{"formula": "Zr2TaNb5O12", "sg": "P1", "xc": "SCAN+rVV10", "remark": "doubtful: it includes the strain energy of another functional's geometry", "energy of formation [eV/atom]": -3.0}
{"formula": "WRhPtNi", "sg": "I-4m2", "xc": "r²SCAN", "energy of formation [eV/atom]": -0.3}
{"formula": "Al2Cu3Ge", "sg": "R-3m", "xc": "PET-OMat-S (machine-learned potential)", "energy of formation [eV/atom]": 0.0}
{"formula": "ZrCuAg2", "sg": "I-4m2", "xc": "r2SCAN+SOC", "energy of formation [eV/atom]": 0.0}
{"formula": "Lu4P3Sb", "sg": "Cmmm", "xc": "r²SCAN", "energy of formation [eV/atom]": -1.6}
{"formula": "chalcopyrite AgFeSe2", "xc": "BEEF-vdW", "energy of formation [eV/atom]": -0.2}
{"formula": "HfPd5", "sg": "Cmmm", "xc": "r²SCAN", "energy of formation [eV/atom]": -0.6}
{"formula": "K3TlF4", "sg": "Pm-3m", "xc": "DFT-LDA", "energy of formation [eV/atom]": -2.6}